Simulation summary

boron at the coincidence interface joining the (111) face of copper to the tantalum-terminated (0001) face of trigonal Ta2N, one solute atom per 0.72 nm², matched at 13:9 surface cells, rotated by 13.9°, Ta2N strained by -1.2% and -1.2% by DFT (r2SCAN) (remark: not checked against measurements; an idealized interface, with no sites tried inside the Ta2N; the conductor would break within itself first) → free-surface segregation energy from an interstitial site in bulk Cu (negative if bound), solute on the Cu fracture surface -0.34 eV